Calculated properties

formula, space group, system, theory, cell volume per atom [A^3/atom]
orthorhombic In2Au4BiSb, Amm2, -0.8% uniaxial strain along [010], DFT (PBEsol), 21.7